DFT results

RhNaF6 [R-3]; r²SCAN (remark: doubtful: two programs disagree under PBEsol); volume 14 Å³/atom
ZnAl3 [P-6m2]; GGA-PBEsol; volume 16 Å³/atom